beta-Si$_{3}$N$_{4}$, N on the Si site, total spin moment of 0 μB in the -1 charge state and 1 μB in the -2 charge state by HISS (remark: such values missed their lab check) -> Franck–Condon shift d$_{FC}$ in charge state -1, from the geometry of charge state -2 1.30 eV, Huang–Rhys S of the final charge state -1 after a vertical transition at the geometry of charge state -2 16, accepting-mode phonon energy ħΩ for charge state -1, along the -1/-2 configuration coordinate 76 meV, Franck–Condon shift d$_{FC}$ in charge state -2, from the geometry of charge state -1 1.21 eV, Huang–Rhys S of the final charge state -2 after a vertical transition at the geometry of charge state -1 15, accepting-mode phonon energy ħΩ for charge state -2, along the -1/-2 configuration coordinate 77 meV
Al-for-Ga substitution in a freestanding monolayer of GaS by r2SCAN+rVV10 (remark: a lower bound, as the guest's own compounds aren't counted; not checked against measurements) -> E$_{form}$ of the neutral defect, Ga-rich, Al reference: fcc bulk -0.56 eV, E$_{form}$ of the neutral defect, S-rich, Al reference: fcc bulk -2.02 eV
pair of neutral H and Al atoms in vacuum, pair energy minus the sum of the isolated-atom energies, lowest state found by scalar-relativistic CCSD(T) (remark: not checked against measurements) -> potential energy of interaction with the atoms 1.2 Å apart -1.185 eV, potential energy of interaction with the atoms 1.3 Å apart -2.171 eV
diamond cubic Si, Rh interstitial defect, charge 0, spin 1/2, about C2v symmetry, nucleus: Rh with 10 Si at 2.41 to 2.89 Å, part of the defect and with the most spin by HSE06 (remark: transition-metal guests' couplings missed their lab check; sensitive to the k-mesh; the orbital term is left out, and may be large) -> principal ¹⁰³Rh hyperfine value (smallest in size) 19.5 MHz, principal ¹⁰³Rh hyperfine value (middle in size) 19.8 MHz, principal ¹⁰³Rh hyperfine value (largest in size) 61.9 MHz, core-polarization part of the isotropic ¹⁰³Rh hyperfine coupling 9.63 MHz
α-cristobalite SiO$_{2}$(101) surface with 4.9 single silanols/nm², etch step (*O)3SiCl + HF(g) + H2O(g) → (*O)3SiF + HCl(g) + H2O(g) (HF replacing Cl, with H2O as the proton's relay), cell area 1.63 nm² by r2SCAN+rVV10 (remark: this method missed its lab check on barriers) -> activation energy E$_{a}$ with respect to the adsorbed reactant state 0.99 eV, barrier height relative to the separated reactants -0.32 eV, maximum energy increase from any state to any later state along the reaction path, counting desorption 1.14 eV
gas-phase reaction SiH3(NHMe) → SiH2 + MeNH2 by PBE0-D3(BJ) (remark: not checked against measurements; the saddle lies below the separated products) -> single-step enthalpy barrier at 298 K 272.7 kJ/mol, molar entropy of activation for one step at 298 K and 1 bar -5 J/(mol K)
pair of neutral H and Re atoms in vacuum, pair energy minus the sum of the isolated-atom energies, lowest state found by scalar-relativistic PBE0 (remark: not checked against measurements) -> potential energy of interaction with the atoms 0.3 Å apart 504.1 eV, potential energy of interaction with the atoms 0.35 Å apart 346.8 eV, potential energy of interaction with the atoms 0.4 Å apart 246.4 eV
interstitial H at the (211) twin boundary in θ-CuAl2, one solute per 0.74 nm² of boundary area by RPBE (remark: not checked against measurements) -> lowest segregation energy relative to an interstitial site in bulk CuAl$_{2}$ (negative = favored) -0.05 eV
Cu (Fm-3m), free-standing 0.62 nm thick (111) film, 3 atomic layers, with 9 Cl atoms/nm² adsorbed in an ordered layer on the top face by r2SCAN (remark: this method missed its lab check on elements' work functions) -> WF (avg. of top and bottom faces) 5.04 eV
amorphous indium gallium zinc oxide with an atomic ratio of In:Ga:Zn = 2:1:2, Zn atom (bonded to 4 O at 1.95 to 2.12 Å), defect-free, melt-quenched sample 4 by r2SCAN with semicore states (remark: such values missed their lab check; a learned potential made the glass) -> ⁶⁷Zn quadrupole coupling C_Q (eQV_zz/h) 22.0 MHz
Al(C$_{2}$H$_{5}$)$_{3}$F* decomposition to Al(C$_{2}$H$_{5}$)$_{2}$F* + C$_{2}$H$_{5}$* on an Al-terminated γ-TiAl(110) slab by r2SCAN+rVV10//rev-vdW-DF2 (remark: the same calculation in rev-vdW-DF2 missed its lab check; the slab's lower magnetic state isn't used) -> forward barrier E$_{a}$,fwd, referenced to the adsorbed reactant 0.69 eV
dissociative electron capture by SeH(NCO) in the gas phase giving SeH + NCO⁻ by CCSD(T)//ωB97X-D3(BJ) (remark: not checked against measurements) -> 0 K thermochemical threshold energy -1.10 eV
BCl$_{3}$ adsorbed on the hydroxylated bixbyite In$_{2}$O$_{3}$ (111) surface (3.4 bridging OH nm⁻²), not dissociated, surface concentration 0.56E14 cm-2 by r2SCAN+rVV10 -> adsorbate charge state from Bader charge analysis (net charge, electron gain negative) 0.02 e, adsorbate-induced shift of the vacuum level 0.75 eV
interstitial F in amorphous In-Ga-Zn oxide (In:Ga:Zn = 1:2:1), at a site where it rests at charge -1 as a fluoride ion, with F bonded to Ga at 1.97 Å, Ga at 2.02 Å, Fermi level at the conduction band minimum, against ½F2 by DD-PBE0 (remark: a learned potential made the glass; not checked against measurements; one site in one model) -> formation energy of the defect in the -1 charge state -3.94 eV
O DB with two Hf back bonds near the amorphous HfO$_{2}$/monolayer WS$_{2}$ interface, within non-crystalline HfO$_{2}$, 1.2 Å from interface no. 1 by HSE06+D3(BJ) (remark: one site in one model; this method missed its lab check) -> E$_{t}$ − E$_{V}$ (0/-1, ML WS$_{2}$) 0.00 eV
a-InZnO (In:Zn = 1:5), Zn atom (neighbours O at 1.92, 1.92 and 2.04 Å; nearest metal Zn at 2.69 Å; 1.98 Å from the defect) at an O vacancy (charge +1; the missing O was bonded to 1 In and 3 Zn; nearest metals Zn at 2.0 Å, In at 2.0 Å, Zn at 2.3 Å, Zn at 2.4 Å and Zn at 3.6 Å) by r2SCAN (remark: a learned potential made the glass; this form is never the stable one in HSE06) -> s-like net spin within the atom's PAW radius 0.019 electrons, α minus β p-electron population in the atom's PAW sphere 0.033 electrons, on-site d spin population (PAW sphere) 0.011 electrons